the gas-phase ion-pair formation e⁻ + TaCl4(NMe2) → TaCl4⁺ + NMe2⁻ + e⁻ was studied in B2GP-PLYP-D3(BJ)//ωB97X-D3(BJ) (remark: not checked against measurements), where its thermochemical threshold energy at 0 K equals 10.02 eV. the gas-phase ion-pair formation e⁻ + Si2Me6 → SiMe2(SiMe3)⁺ + CH3⁻ + e⁻ was studied in CCSD(T)//ωB97X-D3(BJ) (remark: not checked against measurements), where its thermochemical threshold energy at 0 K equals 9.82 eV. Within ωB97M-V//ωB97X-D3(BJ), the process RuHCl3(g) + e⁻ → RuCl3(g) + H⁺(g) + 2e⁻ (remark: not checked against measurements; a ground state's spin is unsure) is found to have a thermochemical threshold energy at 0 K of 15.78 eV. Within r2SCAN-D4//ωB97X-D3(BJ), the reaction SiH<sub>2</sub>I(g) + e⁻ → SiHI⁻(g) + H(g) (remark: not checked against measurements) is found to have a thermochemical threshold energy at 0 K of 1.04 eV. the electron-induced ionization and fragmentation of an isolated Al(OAc) molecule into atomic aluminum and a rearranged OAc⁺ ion (2 outgoing electrons) was studied in r2SCAN-D4//ωB97X-D3(BJ) (remark: not checked against measurements), where its thermochemical threshold energy at 0 K equals 13.00 eV. the PbH<sub>3</sub> + H⁺ + 2e⁻ channel in the electron ionization of gas-phase PbH<sub>4</sub> was studied in r2SCAN-D4//ωB97X-D3(BJ) (remark: not checked against measurements), where its thermochemical threshold energy at 0 K equals 16.34 eV. the gas-phase dissociative electron attachment e⁻ + NHiPr → iPr + NH⁻ (parent molecule: isopropylaminyl radical) was studied in PBE0-D3(BJ)//ωB97X-D3(BJ) (remark: not checked against measurements), where its thermochemical threshold energy at 0 K equals 3.03 eV. Within B2GP-PLYP-D3(BJ)//ωB97X-D3(BJ), the gas-phase dissociative ionization e⁻ + BMe2Br → BMeBr⁺ + CH3 + 2 e⁻ (remark: not checked against measurements) is found to have a thermochemical threshold energy at 0 K of 10.96 eV. the gas-phase dissociative ionization e⁻ + CFClBr → CClBr⁺ + F + 2 e⁻ was studied in ωB97M-V//ωB97X-D3(BJ) (remark: not checked against measurements), where its thermochemical threshold energy at 0 K equals 13.17 eV. the gas-phase dissociative electron attachment e⁻ + SiEtCl3 → SiCl3 + C2H5⁻ was studied in B2GP-PLYP-D3(BJ)//ωB97X-D3(BJ) (remark: not checked against measurements), where its thermochemical threshold energy at 0 K equals 4.14 eV. the gas-phase dissociative electron attachment e⁻ + InH2(tBu) → InH2 + tBu⁻ was studied in ωB97M-V//ωB97X-D3(BJ) (remark: not checked against measurements), where its thermochemical threshold energy at 0 K equals 2.35 eV. the gas-phase ion-pair formation e⁻ + PFBr → PBr⁺ + F⁻ + e⁻ was studied in B2GP-PLYP-D3(BJ)//ωB97X-D3(BJ) (remark: not checked against measurements), where its thermochemical threshold energy at 0 K equals 10.30 eV.